First-principles data

According to r²SCAN, Li3BO (P-3m1) has a formation energy from the elements of -1.25 eV/atom.
At the Boltzmann equation in r²SCAN+rVV10 level, ordered Sn0.375Ge0.5Si0.125 (I-42m) (temperature: 300) shows an average lattice thermal conductivity at 300 K (r2SCAN+rVV10) of 23.5 W/mK, a lowest directional κ_L at 300 K (r2SCAN, phonon BTE) of 21.98 W/mK, a lattice thermal conductivity anisotropy ratio κ_max/κ_min at 300 K (BTE, r2SCAN) of 1.10, an average phonon broadening relative to mode frequency at 300 K from the BTE with the r2SCAN functional of 0.44 % and a wave-like tunneling fraction of the lattice thermal conductivity at 300 K from the Boltzmann transport equation with r2SCAN of 0.33 %.
According to r²SCAN, MgLi2B4H (R-3m) has a formation energy from the elements of -0.17 eV/atom.
According to r²SCAN, LiSm3SiTe3S4 (P63) (remark: 4f moments left out) has a total magnetic moment per atom of 0.00 Bohr magnetons per atom.
According to HSE, Zn2HgRb2GeTe6 (P21) has a theoretical smallest direct band-gap energy E_g,dir of 0.89 eV.
At the r²SCAN+rVV10 level, a NF3(301) slab (Fd-3) (remark: perhaps lowered by a distortion) shows a specific surface energy of 0.02 J/m2.
According to r²SCAN with independent particles and G0W0's gap, AlSbO4 (Cmmm) (gap: G0W0, wavelength: 589, thickness: 500) has a spread in the absorption edge across light polarizations of 0.87 eV, an α at λ = 589 nm of 0.00 per μm, a theoretical maximum solar cell efficiency for a film 500 nm thick of 0.0 %, an ε_∞ (IPA) of 3.31 and a constringence of 61.7.
At the r²SCANh level, Cu2ZnPtO4 (Cmmm) shows a theoretical VBM–CBM gap of 1.83 eV.
At the HSE level, Nb3Ta3Bi2S12 (P-62m) (temperature: 300) (remark: k-mesh untested) shows a highest principal lattice thermal conductivity at 300 K from the Peierls–Boltzmann equation with the HSE06 hybrid functional of 11.00 W/mK, an orientation-averaged phonon thermal conductivity at 300 K excluding phonon-isotope scattering (BTE with the HSE06 hybrid functional) of 8.29 W/mK, a HSE06 lattice thermal conductivity in the a direction at 300 K from the phonon BTE of 11.00 W/mK, a phononic thermal conductivity κ_ph parallel to the crystallographic b axis at 300 K from the BTE at the HSE06 level of 11.00 W/mK and a component of the lattice thermal conductivity tensor along c at 300 K (DFT-HSE06, BTE) of 2.67 W/mK.
At the a learned potential, on a structure that the potential relaxed and DFT didn't level, Nb2Tl2O7 (Ima2) shows an equilibrium volume V_0 from ML force field relaxation only (no DFT relaxation) of 13.66 Å³/atom, an energy of formation ΔE_f from a machine-learned interatomic potential at the geometry optimized with that potential rather than DFT of -2.118 eV/atom and an energy relative to competing phases from a machine-learning potential, on a geometry optimized with the potential but not with DFT of 28 meV per atom.
According to r²SCAN, ScGd3O (Pm-3m) has a formation energy from the elements of -1.17 eV/atom.
According to r²SCAN, CuSbTe2 (R-3m) has a formation energy from the elements of -0.08 eV/atom.
At the HSE level, Y2O2Te (I4/mmm) shows a total magnetic moment per atom of 0.00 Bohr magnetons per atom.
At the r²SCAN level, a SnAuHf(331) slab (F-43m) shows a specific surface energy of 0.79 J/m2.
At the r²SCAN level, Bi2CdO (P2/m) shows a bulk modulus B of 51 GPa.
According to r²SCAN, RaSiO3 (P-1) has a formation energy from the elements of -3.14 eV/atom.